First-principles data

Q: What does r2SCAN with semicore states give for an O atom (bonded to 3 In at 2.14 to 2.27 Å) in In2O3 in the amorphous state (melt-quench model no. 2, without defects) (remark: such values missed their lab check; a learned potential made the glass; the sign means little, as η is near 1)?
A: The ¹⁷O quadrupole coupling C_Q (eQV_zz/h) is -3.78 MHz.

Task: estimate the HSE06 on r2SCAN geometries result for an O atom (bonded to 1 In, 1 Ga and 1 Zn; 2.85 Å from the defect) at an O vacancy holding two H (charge +2; as one H on metal and a hydroxyl; the missing O was bonded to 2 In, 1 Ga and 1 Zn; nearest metals In at 2.0 Å, Zn at 2.1 Å, Ga at 2.3 Å, In at 2.8 Å and Zn at 3.2 Å) in InGaZnO4 in the amorphous state (remark: such values missed their lab check; a learned potential made the glass).
Answer: ¹⁷O quadrupole coupling C_Q (eQV_zz/h) 5.14 MHz